DFT results

## scandium aluminate perovskite
HSE06 results
theoretical E_gap: 6.57 eV

## tetragonal intermetallic CaAu₄Al₂ [#139]
r2SCAN results
square root of the Fermi-surface average of v_F²: 8.86 10⁵ m/s
a-axis plasma frequency: 5.94 eV
plasma frequency for light polarized along b: 5.94 eV
intraband plasma frequency for c-axis polarisation: 4.97 eV